DFT results

Compound & Symmetry & System & Method & Remark & Result \\
\hline
Ti2AlC & P63/mmc & Ar at a vacancy trap on the C sublattice, nearest neighbors of Ar: 6 Ti & RPBE on rescaled r2SCAN geometries & not checked against measurements & binding energy Eb between the vacancy and the Ar interstitial (zero-point vibrations omitted, positive if binding is favourable) 0.10 eV; Ar–vacancy binding energy (relative to interstitial Ar, positive for attraction, with r2SCAN ZPE correction) 0.08 eV \\
α-AlF3(11-20) surface & - & reaction Al* + 3 F* + 3 Ga(NMe2)3(g) → Al vacancy + Al(NMe2)3(g) + 3 GaF(NMe2)2(g) at a top Al atom (originally bonded to 5 F), surface unit cell of 1.39 nm² & r2SCAN+rVV10 & this method missed its lab check on which materials etch & overall reaction energy per atom removed 5.25 eV \\
H interstitial close to the Si(001)/Si4O5N2 interface & - & 1.3 Å into the Si from interface 1, bonded to 1 N at charge +1, bonded to 1 Si at charge -1 & HSE06 & one site in one model; one charge is only metastable; its rebonding leaves an atom further out short of a bond; its depth differs with its charge; this method missed its lab check; includes rebonding & vertical CTL (0 → +1) referenced to the Si VBM -0.07 eV; structural relaxation energy after vertical charging, q = 0 to q = +1 1.58 eV; mass-weighted structural difference between the equilibrium geometries in charge states +1 and 0 7.2 amu^½ Å \\
neutral Nb–O bond hydrolysis in NbO(OH)2–ONbO(OH)2 (Nb2O5 cluster model) in water & - & +3 explicit H2O, pure H2O, hydrolysis & LC-ωPBE-D3(BJ)/SMD//B3LYP-D4 & this method missed its lab check; the metal has fewer neighbors than in many solids, so may react far more easily than its film; the metal may hold too few waters; ωB97M-V's barriers on metals are below measured ones; forms with a further bridge, which can be much lower, were left out & Gibbs energy of activation at 25 °C taken as the largest increase from the reactants or any preceding minimum 39.3 kJ/mol; decadic logarithm of the Eyring–Polanyi rate per bond in s⁻¹ at 25 °C in neat water 5.9 \\
wurtzite-type Zn0.67Mg0.33O containing Ga at 4.17% of cation sites and charge-balancing cation vacancies at 2.08% of cation sites & - & zero stress, one Zn29Mg16Ga2O48 special quasirandom structure (SQS), single-domain & HSE06 & the same calculation in r2SCAN+rVV10 missed its lab check & piezo coefficient d33 13.6 pm/V; piezo coefficient d31 -6.0 pm/V; piezo coefficient d15 -8.9 pm/V; substrate-clamped piezoelectric response d33,f along c 7.39 pm/V \\
one adsorbed iron atom on a dimerized Si(100)-(2×1) surface whose dimer atoms each carry a single chlorine atom & - & - & HSE06+D3(BJ)//r2SCAN+rVV10 & the same calculation in r2SCAN+rVV10 missed its lab check on metal adatoms; the adatom is metastable, as it's lower once it enters or rearranges the surface; it lies within the top layers, so is no ordinary adatom & atomic adsorption energy with respect to the isolated atom (negative means binding) -1.542 eV \\
single Zn adatom at an A step (with a square microfacet) of Hf(0001) & - & - & transition-state theory on RPBE with PBEsol's prefactor & the same calculation in r2SCAN+rVV10 missed its lab check on barriers; the slab's magnetism may be an artefact; the prefactor is assumed, and may be tenfold off & per-path rate constant for interlayer exchange down the step at 25 °C 0.0024 s⁻¹; per-path rate constant for interlayer exchange down the step at 100 °C 2.4 s⁻¹; per-path rate constant for interlayer exchange down the step at 250 °C 6400 s⁻¹; per-path rate constant for interlayer exchange down the step at 400 °C 510000 s⁻¹ \\
restructured low-cristobalite SiO2(101) carrying NH2, after uptake of 0.6 HCl nm⁻² & - & removal of one surface atom as H2O(g), surface unit cell of 1.63 nm² & RPBE//r2SCAN+rVV10 & not checked against measurements; an upper bound; the surface is metastable, as it has a lower form & E_removal (easiest site found, any ligands from the surface) 3.88 eV \\
the aqueous cleavage of the Si-Si bond of SiH3-SiH3 (a cluster model of silicon) by NH3 & - & 3 further explicit waters, etchant at 1 mol/L, direct path with no adduct & ωB97M-V/SMD//B3LYP-D4 & this method missed its lab check; the change with temperature is unreliable; rough, as its top isn't a saddle & log10 of the per-bond transition state theory rate in s⁻¹ at 80 °C in 1 M etchant -8.9 \\
Zr diffusing along the Rh(111)/TiN(111) CSL interface (Ti termination) & - & 16:13 lattice match, 13.9° rotation, strains of -0.4% and -0.4% in TiN & r²SCAN & this method missed its lab check; an idealized interface; metastable, as the host can rebuild around the defect & Zr–V pair migration energy along [-101] (Rh sites) 1.86 eV; Zr–V pair migration energy along [1-21] (Rh sites) 1.86 eV \\
reaction ScCp2Cl* → Sc(cyclo[CCHCHCHCH])CpCl* + H* on Al/Sc-terminated Al3Sc(111) precovered with 6.9 CH3 per nm² & - & 2.03 nm² surface supercell & RPBE//rev-vdW-DF2 & the barrier may be far too high, as the path may not begin at the reactant's lowest pose; the surface itself rearranges; the layer rearranges into a higher form than its reference, and a lower one may exist & ETS relative to the gas-phase reactant 2.78 eV \\
N-decorated regular Si-Si bond near the SiO2/Si(001) interface & - & at a depth of 0.2 Å in amorphous SiO2 from interface 2 & HISS & one site in one model; shallow levels aren't counted; the defect moves or rebonds away from this site; its rebonding leaves an atom further out short of a bond & stable charge state q for EF = EV (Si) 1 e; stable charge state with the Fermi level at the conduction band minimum of Si -1 e \\
trisilylamine adsorbed on bare wurtzite ZnO(10-10) & - & coverage 0.75 per nm², reacted: split into Si3NH7 (on O) and 2 × H (on Zn), 2 Si-H bonds opened & r2SCAN+rVV10 & not checked against measurements; other products may be lower & reactive chemisorption energy, gas-phase reference (negative = exothermic) -3.57 eV \\
wurtzite AlN & P63mc & beryllium–zirconium complex (Be_Al–Zr_Al), charge +1, spin 1/2, about C1 symmetry, nucleus: N with 3 Al at 1.88 to 1.89 Å, with the most spin & DD-PBE0 on HSE06 geometries & - & isotropic part of the nitrogen-14 hyperfine tensor 22.0 MHz; dipolar hyperfine coupling T of ¹⁴N (A∥ = A_iso + 2T) 35.5 MHz; CQ(¹⁴N) 5.69 MHz; spin density integrated over the atom's Voronoi cell 0.768 electrons \\
perovskite (SrTiO3)_8 containing 2 Sr-site Na and 2 Ti-site Ta & - & Cm structure, one quasi-random supercell, no external stress, pseudo-cubic axes a, b, c from shortest to longest & PBEsol & not checked against measurements; the cell is polar, so this may be a frozen ferroelectric's response; omits the quantum motion that keeps real SrTiO3 non-polar; includes local shifts around the defects & ionic polarization P_ion (nominal charges) 15.1 μC/cm² \\
beta-Si3N4 & - & rhodium interstitial (Rh_i), charge -2, spin 1/2, about C3h symmetry, nucleus: N with 3 Si at 1.73 to 1.74 Å, 5.43 Å from the atom with the most spin, mean of 6 alike & r2SCAN on HSE06 geometries & this charge is never the stable one & CQ(¹⁴N) -2.38 MHz; spin density integrated over the atom's Voronoi cell 0.002 electrons \\
slab of Pca2_1 Hf0.5Zr0.5O2(111) in contact on both sides with the (111) surface of short-circuited rhodium electrodes & - & 6 cation planes thick, ordered alloy, fcc Rh strained to fit the film, abrupt single-domain model, polarization counted from cubic fluorite, with 1/2 H added for each outermost cation at its top interface, polarized toward the top interface, at the interface that the polarization points toward & r2SCAN+rVV10 & not checked against measurements & N_contacts/A for H(film)–Rh(electrode) 11.0 per nm²; shortest distance from a film hydrogen atom to an electrode rhodium atom 1.69 angstrom; mean separation of film H and electrode Rh atoms in contact across the interface 1.79 angstrom; N_contacts/A for O(film)–Rh(electrode) 6.6 per nm²; shortest distance from a film oxygen atom to an electrode rhodium atom 2.03 angstrom; mean separation of film O and electrode Rh atoms in contact across the interface 2.09 angstrom \\
amorphous In-Ga oxide (In:Ga = 2:1) & - & O atom (neighbours In at 2.07 Å (which has 5 O), In at 2.08 Å (5 O), In at 2.24 Å (6 O)), defect-free, quenched sample 5, 1 eV broadening, energy scale calibrated to ZnO's measured peak & LAK with a full core hole on r2SCAN geometries & not checked against measurements; a learned potential made the glass & O K-edge absorption cross section at the 1st of 3 peaks 0.76 Mb; O K-edge absorption cross section at the 2nd of 3 peaks 0.92 Mb; O K-edge XAS peak height (absolute cross section, 3rd of 3 peaks) 0.47 Mb \\
an extra V atom in amorphous W36Si14N50 & - & relaxed from the largest voids, mean over sites & r²SCAN & not checked against measurements; a learned potential made the glass; the glass settled further at some sites & E_sol vs. bulk V -0.99 eV \\
bare Ta(110) & - & ordered monolayer of C6H6O (R-OH → RO* + ½ H2, R = phenyl), 5.21 molecules per nm², 2 per cell & optB88-vdW on rev-vdW-DF2 geometries & not checked against measurements; noisy by about 0.05 eV & bare-surface work function Φ0 4.99 eV \\
amorphous 3:1:1 indium-gallium-zinc oxide & - & Ga atom (bonded to 4 O; 3.42 Å from the defect) at an O vacancy (charge +2; the missing O was bonded to 3 In; nearest metals In at 2.4 Å, In at 2.5 Å, In at 3.0 Å, Zn at 3.1 Å and In at 3.2 Å) & LAK on r2SCAN geometries & such values missed their lab check; a learned potential made the glass & ⁷¹Ga quadrupolar coupling constant C_Q 19.7 MHz \\
melt-quenched amorphous InGaZnO4 (quench rate 3 K/ps) & - & In atom (with a share of the trapped electrons; neighbours O at 2.07, 2.12 and 2.13 Å; nearest metal In at 2.86 Å; 1.89 Å from the defect) at an O vacancy (charge 0; the missing O was bonded to 2 In and 2 Zn; nearest metals In at 1.9 Å, In at 1.9 Å, Zn at 2.2 Å, Zn at 2.3 Å and Ga at 3.4 Å) & HSE06 ΔSCF on r2SCAN geometries & not checked against measurements; a learned potential made the glass & In 3d XPS binding energy shift vs. the mean over In atoms in the defect-free film -0.05 eV \\
hexagonal GaN & - & fluorine–manganese complex (F_N–Mn_Ga), charge +1, spin 5/2, about Cs symmetry, nucleus: Ga with 4 N at 1.90 to 1.96 Å, 3.24 Å from the atom with the most spin & HSE06 & the isotropic part lacks core polarization & principal value of A(⁶⁹Ga) closest to zero 8.27 MHz; intermediate-magnitude principal value of the ⁶⁹Ga hyperfine tensor 8.85 MHz; ⁶⁹Ga principal hyperfine coupling constant (largest in magnitude) 10.8 MHz \\
Mo(100) with one Mo atom 4.6 Å below the surface replaced by H & - & H off-centre in the vacancy, vacancy formation energy included & r2SCAN+rVV10 on rescaled rev-vdW-DF2 geometries & the same calculation in rev-vdW-DF2 missed its lab check on pure metals & substitution energy of H for Mo, H from gaseous ½ H2, Mo returned to solid Mo 3.12 eV \\